When a sheet of Mo2Se3Te is calculated with GGA-PBEsol, the hole effective mass (harmonic mean over directions) is 0.705 m0.

We ran LAK on the (11-20) face of CuPt-ordered In0.5Al0.5P (film 8.1 angstroms in thickness) and found that its CBM depth below vacuum is 3.87 eV.

We ran rSCAN on BaCaAl4Ga4 (Cmmm) (remark: doubtful: it includes the strain energy of another functional's geometry) and found that its mixing energy relative to BaCaAl8 and BaCaGa8 in the Cmmm structure is -45.18 meV atom⁻¹.

We ran GGA-PBE on a (10-10)-oriented film of NiCu2Al3 intermetallic (t_film ≈ 7 Å, surface ∥ parent {211}_cubic) and found that its mean density of states in a window of roughly ±0.2 eV centred on E_F is 0.401 states/eV per atom.

When monoclinic ordered Mg5Al1.5In0.5 (Cm) is calculated with r2SCAN meta-GGA, the mean density of states in a window of roughly ±0.4 eV centred on E_F is 0.348 states/eV per atom.

When AlBSbP (I212121) is calculated with PBE+D2 (remark: doubtful: it includes the strain energy of another functional's geometry), the mixing energy relative to AlBSb2 and AlBP2 in the P-4m2 structure is 23.20 meV atom⁻¹.

We ran DFT-LDA on the point defect Ge_In in a sheet of BiInS3 (bismuth indium sulfide) (substituted fraction x = 1/7) (remark: doubtful) and found that its E_vac − E_VBM is 5.75 eV.

We ran GGA-PBEsol on the point defect Bi_Sn in tetragonal tin carbide (SnC) (I-4m2) (doped at 1 in 16, biaxially strained by -1.5% in the (001) plane) (remark: doubtful: the moment doesn't fit the electron count, so bands are partly filled on this k-mesh) and found that its total spin magnetic moment of the cell is 0.778 Bohr magnetons and its largest single-site spin moment (m_max) is 0.097 Bohr magnetons.

We ran DFT-LDA on the (110) surface of Ba2S3 (I41md) (8.3 Å film) and found that its computed smallest valence-to-conduction band gap at the same k-point is 2.021 eV.

When rhombohedral KRbSn2O3 (potassium rubidium tin oxide) (R-3m) is calculated with DFT-LDA, the heat of formation is -1.65 eV atom⁻¹.

When monoclinic TiHfGeSi3 (C2) is calculated with DFT-LDA (remark: doubtful: it includes the strain energy of another functional's geometry), the heat of formation is -0.57 eV atom⁻¹.

When the point defect Va_S^{0} (site 2 of 7) in monoclinic W2Nb2S7Se (Pm) (24-atom supercell, elemental reference states) is calculated with PBE+D3(BJ), the E_f is 3.31 eV.

We ran GGA-PBEsol on the (001) face of orthorhombic MgCuAl2 intermetallic (Cmcm) (film 10.6 angstroms in thickness) and found that its surface energy per unit area is 1.55 J/m².

We ran WC on Li9Bi2Sb (Immm) (remark: doubtful) and found that its CBM effective mass is 0.36 m0.

We ran HSE03 on an ultrathin sheet of YLuCl6 (yttrium lutetium chloride) and found that its computed largest gap near E_F is 6.385 eV and its computed electronic gap between occupied and empty levels is 6.385 eV.

When orthorhombic ordered TaAs0.5P0.5 (Imm2) is calculated with GGA-PBEsol, the V/N is 16.3 Å³/atom.